Simulation summary

| Formula | Space group | Case | Method | Remark | ²⁹Si isotropic hyperfine coupling constant [MHz] | ²⁹Si anisotropic HFCC A_aniso (A∥ = A_iso + 2A_aniso) [MHz] |
|---|---|---|---|---|---|---|
| diamond cubic Si | Fd-3m, No. 227 | pair made of a tin substitutional and a carbon interstitial defect, charge -1, spin 1/2, about Cs symmetry, nucleus: Si with 1 C at 1.79 Å, 2 Si at 2.31 Å and 1 Sn at 2.62 Å, 2.67 Å from the atom with the most spin | DD-PBE0 on HSE06 geometries | probably depends on the cell's size; the isotropic part lacks core polarization | -45.1 | -1.51 |
| 4H-SiC | P63mc | N on C's site next to a vacancy of Si, 4H polytype, charge -2, spin 1/2, on the hexagonal site of C and the quasi-cubic site of Si, about C1 symmetry, nucleus: Si with 4 C at 1.83 to 1.90 Å, 1.83 Å from the atom with the most spin, the lower in isotropic coupling's size of 2 such | PBEsol on HSE06 geometries | the isotropic part lacks core polarization | 21.3 | 0.50 |